* rhombohedral CuRh<sub>2</sub>Sn<sub>4</sub> (R-3m, rhombohedral): DFT (r2SCAN) distance between the nearest rhodium and copper atoms 2.61 Å, distance between the nearest rhodium and tin atoms 2.65 Å
* GdCu2O4 (I41/a): DFT (r2SCAN) distance between the nearest copper and oxygen atoms 1.88 Å, distance between the nearest gadolinium and oxygen atoms 2.41 Å
* BaSrRh2Sn2 (P4mm): DFT (r2SCAN) distance between the nearest rhodium and tin atoms 2.67 Å, distance between the nearest strontium and rhodium atoms 3.25 Å, distance between the nearest barium and rhodium atoms 3.46 Å
* Ca2Ru3CuGe4 (P-4m2): DFT (r2SCAN) distance between the nearest ruthenium and germanium atoms 2.42 Å, distance between the nearest copper and germanium atoms 2.44 Å, distance between the nearest calcium and germanium atoms 3.21 Å
* monoclinic HfKRbS<sub>3</sub> (C2/c, monoclinic): r²SCAN+rVV10 distance between the nearest hafnium and sulfur atoms 2.37 Å, distance between the nearest potassium and sulfur atoms 2.98 Å, distance between the nearest rubidium and sulfur atoms 3.44 Å
* trigonal F<sub>6</sub>MgSnV (P-31c, trigonal): r²SCAN+U distance between the nearest magnesium and fluorine atoms 1.99 Å, distance between the nearest vanadium and fluorine atoms 2.09 Å, distance between the nearest tin and fluorine atoms 2.42 Å
* rhombohedral In<sub>3</sub>Na<sub>3</sub>O<sub>8</sub>Pd (R-3m, rhombohedral): DFT (r2SCAN) distance between the nearest palladium and oxygen atoms 2.03 Å, distance between the nearest indium and oxygen atoms 2.18 Å, distance between the nearest sodium and oxygen atoms 2.42 Å
* triclinic C<sub>3</sub>H<sub>7</sub>ClN<sub>8</sub> (P-1, triclinic): r²SCAN+rVV10 distance between the nearest hydrogen and nitrogen atoms 1.01 Å, distance between the nearest carbon and nitrogen atoms 1.30 Å, distance between the nearest hydrogen and chlorine atoms 2.18 Å
* AgSb3 (R-3m): r²SCAN+rVV10 distance between the nearest silver and antimony atoms 2.87 Å, shortest Sb–Sb distance 3.05 Å
* Au7Zn2 (P-3m1): DFT (r2SCAN) distance between the nearest gold and zinc atoms 2.66 Å, shortest Au–Au distance 2.77 Å
* NaTl3Cu4Te2O12 (C2/m): DFT (r2SCAN) distance between the nearest tellurium and oxygen atoms 1.88 Å, distance between the nearest copper and oxygen atoms 1.95 Å, distance between the nearest sodium and oxygen atoms 2.37 Å, distance between the nearest thallium and oxygen atoms 2.60 Å
* orthorhombic Ag<sub>2</sub>Br<sub>4</sub>CsTl (I222, orthorhombic): r²SCAN+rVV10 distance between the nearest silver and bromine atoms 2.51 Å, distance between the nearest thallium and bromine atoms 3.29 Å, distance between the nearest cesium and bromine atoms 3.50 Å
* Li3PaSe4 (P2/c): DFT (r2SCAN) distance between the nearest protactinium and selenium atoms 2.69 Å, distance between the nearest lithium and selenium atoms 2.70 Å
* Pd3Pb (Pm-3m): DFT (r2SCAN) distance between the nearest palladium and lead atoms 2.88 Å, shortest Pd–Pd distance 2.88 Å
* Mg2Pd3Si2 (R3m): DFT (r2SCAN) distance between the nearest palladium and silicon atoms 2.51 Å, distance between the nearest magnesium and palladium atoms 2.53 Å
* hexagonal HfMn<sub>2</sub> (P6<sub>3</sub>/mmc, hexagonal): DFT (r2SCAN) shortest Mn–Mn distance 2.51 Å, distance between the nearest hafnium and manganese atoms 2.98 Å
* monoclinic Nb<sub>2</sub>RhTi<sub>8</sub> (C2/m, monoclinic): DFT (r2SCAN) distance between the nearest titanium and rhodium atoms 2.56 Å, shortest Ti–Ti distance 2.66 Å, distance between the nearest titanium and niobium atoms 2.77 Å
* Fr3NpF6 (C2/m): DFT (r2SCAN) distance between the nearest neptunium and fluorine atoms 2.31 Å, distance between the nearest francium and fluorine atoms 2.98 Å
* rhombohedral (CH<sub>6</sub>N<sub>3</sub>)(BF<sub>4</sub>) (R3m, rhombohedral): r²SCAN+rVV10 distance between the nearest hydrogen and nitrogen atoms 1.01 Å, distance between the nearest carbon and nitrogen atoms 1.33 Å, distance between the nearest boron and fluorine atoms 1.38 Å
* tetragonal Co<sub>2</sub>MgSi (P4/mmm, tetragonal): DFT (r2SCAN) distance between the nearest cobalt and silicon atoms 2.35 Å, distance between the nearest magnesium and cobalt atoms 2.63 Å
* orthorhombic Hf<sub>3</sub>Ir<sub>2</sub>Sc (Pmc2<sub>1</sub>, orthorhombic): DFT (r2SCAN) distance between the nearest hafnium and iridium atoms 2.63 Å, distance between the nearest scandium and iridium atoms 2.66 Å
* orthorhombic Ce<sub>2</sub>N<sub>3</sub>Na (Immm, orthorhombic): DFT (r2SCAN) distance between the nearest cerium and nitrogen atoms 2.32 Å, distance between the nearest sodium and nitrogen atoms 2.38 Å
* tetragonal Co<sub>2</sub>Hf<sub>2</sub>Pd (P4/mbm, tetragonal): DFT (r2SCAN) shortest Co–Co distance 2.34 Å, distance between the nearest hafnium and cobalt atoms 2.56 Å, distance between the nearest cobalt and palladium atoms 2.78 Å
* orthorhombic AgCu<sub>2</sub>Sc<sub>6</sub> (Immm, orthorhombic): DFT (r2SCAN) shortest Cu–Cu distance 2.36 Å, distance between the nearest scandium and copper atoms 2.61 Å, distance between the nearest scandium and silver atoms 2.86 Å
* cubic CeNpO<sub>6</sub>Rb<sub>2</sub> (Fm-3m, cubic): DFT (r2SCAN) distance between the nearest neptunium and oxygen atoms 2.07 Å, distance between the nearest cerium and oxygen atoms 2.26 Å, distance between the nearest rubidium and oxygen atoms 3.07 Å
* rhombohedral NPPuZn (R-3m, rhombohedral): DFT (r2SCAN) distance between the nearest plutonium and nitrogen atoms 2.26 Å, distance between the nearest zinc and phosphorus atoms 2.36 Å
* SmGdO2S (P3m1): DFT (r2SCAN) distance between the nearest gadolinium and oxygen atoms 2.31 Å, distance between the nearest samarium and oxygen atoms 2.32 Å, distance between the nearest gadolinium and sulfur atoms 2.92 Å
* tetragonal Ag<sub>5</sub>MgSb (P4/mmm, tetragonal): DFT (r2SCAN) distance between the nearest silver and antimony atoms 2.89 Å, shortest Ag–Ag distance 2.91 Å, distance between the nearest magnesium and silver atoms 2.91 Å
* alpha-AlF3 (R-3c): DFT (r2SCAN) distance between the nearest aluminum and fluorine atoms 1.80 Å
* monoclinic Au<sub>3</sub>Pd<sub>4</sub>Zr<sub>2</sub> (C2/m, monoclinic): DFT (r2SCAN) distance between the nearest palladium and gold atoms 2.82 Å, distance between the nearest zirconium and palladium atoms 2.83 Å, shortest Au–Au distance 2.84 Å
* Fe4Pt5Zn (P4/mmm): DFT (r2SCAN) distance between the nearest iron and platinum atoms 2.67 Å, distance between the nearest platinum and zinc atoms 2.67 Å
* Cm3AsS5Cl2 (Cc): DFT (r2SCAN) distance between the nearest arsenic and sulfur atoms 2.27 Å, d<sub>NN</sub>(Cm–S) 2.77 Å, d<sub>NN</sub>(Cm–Cl) 2.82 Å